Computed values

With HSE06 hybrid DFT, we obtain for AgRh2Y3 (P4/mmm) (+1.5% (001) biaxial strain) (remark: doubtful) a DOS near EF (about ±0.2 eV) of 0.731 states/eV per atom and an energy difference ΔE with respect to the unstrained lattice of 5.173 meV atom⁻¹.